Calculated properties

TiTa2Mo4 (C2/m)
functional: PET-OMAD-S (machine-learned potential)
compression modulus: 203 GPa

Nb₅Cu (#123)
functional: HSE06
remark: without LO-TO splitting
maximum zone-center phonon frequency (no LO-TO splitting): 232 cm⁻¹

Hf₃RhFe₂Al₃ (#189)
functional: PBEsol
average volume per atom: 16 Å³ per atom

δ-WN (P-6m2), +3% uniaxial strain along [0001]
functional: r2SCAN-L
calculated bandgap energy: 0.0 eV